Computed values

| Crystal | Case | Functional | Result |
|---|---|---|---|
| the intermediate in the aqueous cleavage of the Ge-H bond of GeH2(GeH3)-H (a cluster model of germanium) by OH⁻ with N(CH3)4⁺ | 3 further explicit waters, etchant at 1 mol/L, its parts already together, direct path with no adduct; at this point: with the bond broken and a new group on the center | ωB97M-V/SMD//B3LYP-D4 | IAO charge on the central Ge atom 0.68 e; IAO-derived partial atomic charge on the H being displaced -0.60 e; Ge-O Wiberg bond order (new bond) 0.75 |
| the first intermediate in the aqueous cleavage of the Ge-Ge bond of GeH2-Ge on an edge of a ten-atom cage cut from germanium and capped with H, as on a (100) face (a cluster model of germanium) by F⁻ | 3 further explicit waters, etchant at 1 mol/L, direct path with no adduct; at this point: with the bond broken and a new group on the center | ωB97M-V/SMD//B3LYP-D4 | IAO charge on the central Ge atom 0.72 e; IAO-derived partial atomic charge on the Ge being displaced -0.36 e; Ge-F Wiberg bond order (new bond) 0.54 |